When the reaction Ru(EtCp)2 → C14H17Ru* + H* (by C-H scission; Ru(EtCp)2 = bis(ethylcyclopentadienyl)ruthenium) at a full inhibitor layer of (dimethylamino)trimethylsilane (bound by SiMe3(NMe2) → SiC5H14N* + ½ H2; 1.9 per nm²) on clean (110) facet of Cu (1.08 nm² supercell) is calculated with r2SCAN+rVV10, the q_B(reacting Cu, TS) from Bader charge analysis is 0.24 e, the q_B(reacting C, TS) from Bader charge analysis is -0.17 e and the q_B(reacting H, TS) from Bader charge analysis is -0.14 e.